Computed values

(100)-oriented Co<sub>2</sub>La<sub>2</sub>Mg<sub>3</sub> surface (space group #12), t<sub>film</sub> = 14.9 Å / DFT (r2SCAN) / calculated VBM–CBM gap: 0.00 eV
Ti2Pt3S5Se5 (space group P1), Sc substituting for Ti (next to 3 S and 3 Se), 1 in 4 / HSE06+D3(BJ) / calculated largest gap near E<sub>F</sub>: 0.626 eV / calculated gap between the highest occupied and lowest unoccupied levels: 0.000 eV
L12 Ni3Fe (space group Pm-3m), Hf substituting for Ni, 1 in 24 / DFT (r2SCAN) / DOS near E<sub>F</sub> (about ±0.4 eV): 0.663 states/eV per atom / spin polarization near E<sub>F</sub>: -60.72 % / max. atomic spin moment m<sub>s</sub>: 3.131 μB
AlCuRhTi (space group #216), silicon-on-aluminum substitution (Si<sub>Al</sub>), substituted fraction x = 1/8 / rev-vdW-DF2 (remark: doubtful: it includes the strain energy of another functional's geometry) / ΔE<sub>sub</sub>: 0.26 eV